Computed values

Within r2SCAN+rVV10, GaMe3 adsorbed on bare monoclinic WO3(001) (coverage 0.92 per nm², intact) (remark: at best metastable, as a reacted form is lower in r2SCAN+rVV10) is found to have a shortest bond from adsorbate Ga to surface O of 2.19 Å and a largest change in Ga-C bond length on adsorption of 0.047 Å.